DFT results

compound	system	functional	remark	core-level In 3d binding-energy shift (relative to its element's mean in the defect-free film) [eV]
amorphous InGaZnO4 of low density (4.75 g/cm³)	In atom (with a share of the trapped electrons; neighbours O at 2.11, 2.16, 2.37 and 2.44 Å; nearest metal Zn at 2.63 Å; 4.04 Å from the defect) at an O vacancy holding one H (charge -1; as H on metal; the missing O was bonded to 1 In and 3 Zn; nearest metals Zn at 1.7 Å, In at 2.0 Å, Zn at 2.3 Å, Zn at 3.1 Å and Zn at 3.2 Å)	HSE06 ΔSCF on r²SCAN geometries	not checked against measurements; a learned potential made the glass; it may ionize in a larger cell; metals trap two of the electrons, and in HSE06 such forms are almost never as stable as charge +1; without the cell's charged background, about 0.2 eV higher per unit of positive charge	-1.05